First-principles data

With r2SCAN + SOC, we obtain for Sr2Bi3 (Pnna) (remark: The undoped crystal's own electrons and holes change the coefficient by 10 μV/K or more up to 10²¹ per cm³ at 300 K, up to 10²¹ at 600 K and up to 10²¹ at 900 K, and the second set's often at heavier doping and lower temperature too. Those values, of which some even have their sign reversed, hang on the overlap, and on giving electrons and holes the same relaxation time. r2SCAN can close a real gap. HSE06 gives these bands no gap) a undoped Seebeck coefficient (a, 300 K) of -27 μV/K, a undoped Seebeck coefficient (a, 600 K) of -43 μV/K, a undoped Seebeck coefficient (a, 900 K) of -49 μV/K, a undoped Seebeck coefficient (b, 300 K) of -7 μV/K, a undoped Seebeck coefficient (b, 600 K) of -12 μV/K and a undoped Seebeck coefficient (b, 900 K) of -16 μV/K.
Calculations on p-type transport in La<sub>2</sub>Te<sub>2</sub>S (Cmc2<sub>1</sub>) with r2SCAN + SOC yield a highest power factor over relaxation time (300 K) of 6.8 ×10¹⁰ W/(m K² s), a highest power factor over relaxation time (600 K) of 16 ×10¹⁰ W/(m K² s) and a highest power factor over relaxation time (900 K) of 23 ×10¹⁰ W/(m K² s).
With DFT-r2SCAN, we obtain for Ca<sub>4</sub>BiAsO (I4mm) a rms displacement along one axis at 0 K (Ca) of 0.054 Å, a rms displacement along one axis at 0 K (Bi) of 0.034 Å, a rms displacement along one axis at 0 K (As) of 0.045 Å and a rms displacement along one axis at 0 K (O) of 0.059 Å.
Calculations on Hg<sub>3</sub>VS<sub>2</sub>F<sub>6</sub> (C2/m) with r2SCAN+U+rVV10 (remark: without LO-TO splitting) yield a highest zone-center phonon of 614 cm⁻¹.
With DFT-r2SCAN, we obtain for Pd<sub>5</sub>B<sub>2</sub> (C2/c) (at 300 kelvin) (remark: metallic, and in good metals electrons carry most of the heat; the lattice part leaves out scattering by electrons, so may be too high) an electronic thermal conductivity by Wiedemann Franz at 300 K of 38 W/(m K), a lattice thermal conductivity (a) of 2.4 W/(m K), a lattice thermal conductivity (b) of 2.4 W/(m K) and a lattice thermal conductivity (c) of 3.5 W/(m K).
Calculations on K<sub>2</sub>S<sub>3</sub>O<sub>6</sub> (Pnma) with DFT-HSE06 yield an electronic permittivity of 2.37, a refractive index of 1.54, a birefringence of 0.104, a reflectance below the gap of 0.045 and an electronic polarisability of 14.4 Å³ per formula unit. Experiment gives K2S3O6 (Pnma) a refractive index of 1.602 (K5_1 type, at 589 nm, greatest principal value).
Calculations on CuAlSeS (I2<sub>1</sub>2<sub>1</sub>2<sub>1</sub>) with DFT-r2SCAN yield a strongest infrared line of 404 cm-1, a strongest infrared line's intensity of 327 km/mol, a total infrared intensity of 1184 km/mol and a highest polar longitudinal frequency of 454 cm-1.
Calculations on Al<sub>17</sub>O<sub>21</sub>N<sub>3</sub> (P1) with DFT-r2SCAN yield an electron Frohlich coupling of 1.50, an electron polaron binding of 157 meV, an electron polaron mass of 0.52 m_e, a hole Frohlich coupling of 7.11 and a mean longitudinal polar phonon of 102 meV.
With DFT-r2SCAN, we obtain for BaZnAsF (P4/nmm) a specific heat at 300 K of 0.327 J/(g K).
Calculations on p-type transport in ScGaS<sub>3</sub> (Pnma) with r2SCAN + SOC yield a Seebeck coefficient at 300 K (doping 1e+18 per cm³) of 585 μV/K, a Seebeck coefficient at 300 K (doping 1e+19 per cm³) of 389 μV/K, a Seebeck coefficient at 300 K (doping 1e+20 per cm³) of 210 μV/K and a Seebeck coefficient at 300 K (doping 1e+21 per cm³) of 81 μV/K.
With r2SCAN+rVV10, we obtain for Sr<sub>2</sub>SiSe<sub>2</sub>S<sub>2</sub> (P2<sub>1</sub>/m) (at 300 kelvin) a lattice thermal conductivity of 0.91 W/(m K), an isotopically pure lattice thermal conductivity of 0.92 W/(m K), a lattice thermal conductivity in 100 nm grains of 0.75 W/(m K), a lattice thermal diffusivity of 0.62 mm²/s, an isochoric heat capacity of 1.47 MJ/(m³ K) and a heat capacity weighted anharmonic linewidth percent of frequency of 4.2.
Calculations on Ag<sub>2</sub>CdZn<sub>3</sub>Ga<sub>2</sub>S<sub>8</sub> (P1) (at 300 kelvin) with DFT-r2SCAN yield a lattice thermal conductivity of 3.1 W/(m K), an isotopically pure lattice thermal conductivity of 3.1 W/(m K), a lattice thermal conductivity in 100 nm grains of 1.5 W/(m K), a lattice thermal diffusivity of 1.7 mm²/s, an isochoric heat capacity of 1.78 MJ/(m³ K) and a heat capacity weighted anharmonic linewidth percent of frequency of 1.9.